HISS run on tetragonal IrNi₃ (space group P4/mmm, no. 123), (110) surface, film thickness 5.5 Å (remark: doubtful: the cells may be in different spin or electronic states, so their differences needn't come from the stated change) finished: E_vac − EF = 4.62 eV
GGA-PBEsol run on Sc2GeTe (space group R-3m), As substituting for Te, 1 in 7 finished: ΔE_sub = 0.34 eV
MACE-MPA-0 (machine-learned potential) run on triclinic ThTa₂O₇ (space group P1̄, no. 2), neutral Th-site vacancy, 40-atom supercell, referenced to the pure elements finished: E_f = 14.60 eV
HSE06 hybrid DFT run on rhombohedral Mn₂AuC (space group R3̄m, no. 166), (112̄0) surface, film thickness 7.2 Å finished: magnetic moment = 1.67 μB/atom
GGA-PBEsol run on C54 TiSi₂ (space group Fddd, no. 70), substitutional Gd on the Ti site, 1/12 substitution finished: DOS near EF (about ±0.4 eV) = 0.410 states/eV per atom, near-EF spin polarization = -1.94 %, total magnetization of the cell = 7.138 Bohr magnetons, largest atomic spin magnetic moment = 6.898 Bohr magnetons
r2SCAN meta-GGA run on K2ScTlI6 (space group R3), Ba substituting for K (site 1 of 2), 1 in 8 finished: total magnetization of the cell = 1 Bohr magnetons, largest atomic spin magnetic moment = 0.265 Bohr magnetons
HSE12 run on Ti2MoAl3 (space group Cmmm) finished: DOS near EF (about ±0.2 eV) = 0.497 states/eV per atom
r2SCAN meta-GGA run on orthorhombic La₅NiTe₂ (space group Pbam, no. 55), (010) surface, film thickness 18.8 Å finished: γ_surf = 0.72 J m⁻²
PET-MAD-S 1.6 (machine-learned potential) run on PbCd2ZnSe4 (space group Cm), (010) surface, 4.2 Å film finished: γ_surf = 0.22 J m⁻²
r2SCAN meta-GGA run on Ti₄In₃, (0001) film, film thickness ca. 12 Å, {0001} surface in the underlying hexagonal setting finished: E_vac − EF = 4.34 eV
GGA-PBEsol run on Tb2O3 (space group P-3m1), (10-11) surface, 8.3 Å film finished: magnetic moment = 2.46 μB/atom
SCAN+rVV10 run on tetragonal HfTa₂Si₂ (space group P4/mbm, no. 127) finished: DOS near EF (about ±0.4 eV) = 0.263 states/eV per atom